Calculated properties

compound & symmetry & theory & remark & computed E$_{gap}$ [eV] & measured \\
\hline
Ag2CuPSe4 & I-4 & HSE06+D3 & - & 1.51 & - \\
Ba12BiV7O32 & Cm & hybrid DFT (HSE06) & - & 4.16 & - \\
CuSr$_{2}$LiAs$_{2}$ & Pmmn, No. 59 & an optimally tuned hybrid with spin-orbit coupling & - & 1.33 & - \\
MnWTaSi$_{6}$ & I4mm, No. 107 & DFT (r2SCAN) & - & 0.00 & - \\
AcNaOTe & P4/nmm, No. 129 & hybrid DFT (HSE06) & - & 3.19 & - \\
Dy2NCl3 & Pbcn & DD-RSH-CAM & 4f levels left out & 5.94 & - \\
antimony pentoxide & P4$_{2}$/mnm, No. 136 & hybrid DFT (HSE06) & - & 3.23 & Sb2O5 (phase not stated): band gap 3.0 eV (anodic passive film on the metal) \\
Sr7Sn23Sb2O32 & P1 & hybrid DFT (HSE06) & - & 1.42 & - \\
PdHfGe & F-43m, No. 216 & hybrid DFT (HSE06) & - & 0.79 & - \\
NaMg$_{6}$AlGe$_{3}$O$_{14}$HF & P-1, No. 2 & hybrid DFT (HSE06) & - & 4.84 & - \\
Ir$_{6}$Fe$_{7}$Sb$_{7}$ & R3, No. 146 & DFT (r2SCAN) & - & 0.00 & - \\
ordered Sr$_{2}$Ag$_{3}$Mg$_{0.5}$Hg$_{0.5}$As$_{3}$O$_{12}$ & P-1, No. 2 & r2SCANh & - & 2.42 & - \\